| formula | symmetry | system | functional | remark | result |
|---|---|---|---|---|---|
| AgAlSe2 | Pna21 | temperature: 300 | Boltzmann equation in r²SCAN+rVV10 | - | r2SCAN BTE lattice thermal conductivity at 300 K, averaged over x, y and z 0.61 W m-1 K-1; lattice thermal conductivity along the least conductive direction at 300 K (BTE, r2SCAN) 0.51 W m-1 K-1; ratio of maximum to minimum directional lattice thermal conductivity at 300 K from the Boltzmann transport equation with the r2SCAN functional 1.34; mean phonon Γ/ω (r2SCAN+vdW, 300 K) 4.4 %; off-diagonal share of the phonon thermal conductivity at 300 K (r2SCAN including dispersion interactions) 22 % |
| MgCd2Sb2 | I41/acd | temperature: 300 | Boltzmann equation in r²SCAN+rVV10 | - | r2SCAN BTE lattice thermal conductivity at 300 K, averaged over x, y and z 0.56 W m-1 K-1; lattice thermal conductivity along the least conductive direction at 300 K (BTE, r2SCAN) 0.50 W m-1 K-1; ratio of maximum to minimum directional lattice thermal conductivity at 300 K from the Boltzmann transport equation with the r2SCAN functional 1.18; mean phonon Γ/ω (r2SCAN+vdW, 300 K) 5.9 %; off-diagonal share of the phonon thermal conductivity at 300 K (r2SCAN including dispersion interactions) 47 % |
| CaGe(BO3)2 | R-3 | temperature: 300 | Boltzmann equation in r²SCAN | - | r2SCAN BTE lattice thermal conductivity at 300 K, averaged over x, y and z 13.26 W m-1 K-1; smallest principal value of the lattice thermal conductivity tensor at 300 K calculated with the r²SCAN functional 8.70 W m-1 K-1; ratio of maximum to minimum directional lattice thermal conductivity at 300 K from the Boltzmann transport equation with the r2SCAN functional 1.80; average phonon linewidth-to-frequency ratio at 300 K from the Boltzmann transport equation with r2SCAN 1.09 %; coherence fraction κC/(κP + κC) at 300 K from r2SCAN BTE calculations 2.17 % |
| ZnInNS | R3m | temperature: 300, grain: 20 | Boltzmann equation in r²SCAN+rVV10 | - | r2SCAN BTE lattice thermal conductivity at 300 K, averaged over x, y and z 29.79 W m-1 K-1; lattice thermal conductivity along the least conductive direction at 300 K (BTE, r2SCAN) 18.46 W m-1 K-1; ratio of maximum to minimum directional lattice thermal conductivity at 300 K from the Boltzmann transport equation with the r2SCAN functional 1.92; average phonon linewidth-to-frequency ratio at 300 K from the Boltzmann transport equation with r2SCAN 0.71 %; coherence fraction κC/(κP + κC) at 300 K from r2SCAN BTE calculations 0.44 %; orientationally averaged lattice contribution to the thermal conductivity for a crystallite size of 20 nm at 300 K (vdW-corrected r2SCAN) 5.16 W m-1 K-1 |
| Tl2InGaTe4 | I-42m | temperature: 300 | Boltzmann equation in r²SCAN+rVV10 | - | r2SCAN BTE lattice thermal conductivity at 300 K, averaged over x, y and z 0.48 W m-1 K-1; lattice thermal conductivity along the least conductive direction at 300 K (BTE, r2SCAN) 0.30 W m-1 K-1; ratio of maximum to minimum directional lattice thermal conductivity at 300 K from the Boltzmann transport equation with the r2SCAN functional 2.90; average phonon linewidth-to-frequency ratio at 300 K from the Boltzmann transport equation with r2SCAN 6.09 %; coherence fraction κC/(κP + κC) at 300 K from r2SCAN BTE calculations 15.01 % |
| BaTe3 | P-421m | temperature: 300 | Boltzmann equation in r²SCAN+rVV10 | - | r2SCAN BTE lattice thermal conductivity at 300 K, averaged over x, y and z 0.84 W m-1 K-1; lattice thermal conductivity along the least conductive direction at 300 K (BTE, r2SCAN) 0.77 W m-1 K-1; ratio of maximum to minimum directional lattice thermal conductivity at 300 K from the Boltzmann transport equation with the r2SCAN functional 1.25; average phonon linewidth-to-frequency ratio at 300 K from the Boltzmann transport equation with r2SCAN 2.87 %; coherence fraction κC/(κP + κC) at 300 K from r2SCAN BTE calculations 10.43 % |
| CsInSb4 | Pnma | temperature: 300 | Boltzmann equation in r²SCAN | - | r2SCAN BTE lattice thermal conductivity at 300 K, averaged over x, y and z 1.24 W m-1 K-1; lattice thermal conductivity along the least conductive direction at 300 K (BTE, r2SCAN) 0.50 W m-1 K-1; ratio of maximum to minimum directional lattice thermal conductivity at 300 K from the Boltzmann transport equation with the r2SCAN functional 5.23; average phonon linewidth-to-frequency ratio at 300 K from the Boltzmann transport equation with r2SCAN 1.10 %; coherence fraction κC/(κP + κC) at 300 K from r2SCAN BTE calculations 6.48 % |
| TmOI | P4/nmm | temperature: 300 | Boltzmann equation in r²SCAN+rVV10 | - | r2SCAN BTE lattice thermal conductivity at 300 K, averaged over x, y and z 6.01 W m-1 K-1; lattice thermal conductivity along the least conductive direction at 300 K (BTE, r2SCAN) 0.65 W m-1 K-1; ratio of maximum to minimum directional lattice thermal conductivity at 300 K from the Boltzmann transport equation with the r2SCAN functional 13.29; average phonon linewidth-to-frequency ratio at 300 K from the Boltzmann transport equation with r2SCAN 1.70 %; coherence fraction κC/(κP + κC) at 300 K from r2SCAN BTE calculations 2.00 % |
| CsMgAlP2 | Cccm | temperature: 300 | Boltzmann equation in r²SCAN | - | r2SCAN BTE lattice thermal conductivity at 300 K, averaged over x, y and z 4.49 W m-1 K-1; smallest principal value of the lattice thermal conductivity tensor at 300 K calculated with the r²SCAN functional 1.22 W m-1 K-1; r2SCAN anisotropy ratio (max/min) of the lattice thermal conductivity κL at 300 K 5.5; average frequency-normalised phonon broadening at 300 K at the r2SCAN level 1.2 %; coherence fraction κC/(κP + κC) at 300 K from r2SCAN BTE calculations 2.25 % |
| CsRb2TlRe4Te10 | R3 | temperature: 300 | Boltzmann equation in r²SCAN+rVV10 | - | r2SCAN BTE lattice thermal conductivity at 300 K, averaged over x, y and z 0.16 W m-1 K-1; lattice thermal conductivity along the least conductive direction at 300 K (BTE, r2SCAN) 0.16 W m-1 K-1; ratio of maximum to minimum directional lattice thermal conductivity at 300 K from the Boltzmann transport equation with the r2SCAN functional 1.02; mean phonon Γ/ω (r2SCAN+vdW, 300 K) 6.4 %; off-diagonal share of the phonon thermal conductivity at 300 K (r2SCAN including dispersion interactions) 76 % |
| FeAl3N4 | P63mc | temperature: 300 | Boltzmann equation in r²SCAN | without scattering by spins | r2SCAN BTE lattice thermal conductivity at 300 K, averaged over x, y and z 118.37 W m-1 K-1; lattice thermal conductivity along the least conductive direction at 300 K (BTE, r2SCAN) 117.01 W m-1 K-1; ratio of maximum to minimum directional lattice thermal conductivity at 300 K from the Boltzmann transport equation with the r2SCAN functional 1.03 |
| Cs2AgIn3Te6 | C2/c | temperature: 300 | Boltzmann equation in r²SCAN | - | r2SCAN BTE lattice thermal conductivity at 300 K, averaged over x, y and z 0.24 W m-1 K-1; lattice thermal conductivity along the least conductive direction at 300 K (BTE, r2SCAN) 0.19 W m-1 K-1; ratio of maximum to minimum directional lattice thermal conductivity at 300 K from the Boltzmann transport equation with the r2SCAN functional 1.47; average frequency-normalised phonon broadening at 300 K at the r2SCAN level 6.7 %; r2SCAN coherence fraction κC/(κP + κC) at 300 K 53 % |